Computed values

La2FeCoGe4 [Pm] by MACE-MPA-0 (machine-learned potential) => average volume per atom 19.7 Å3/atom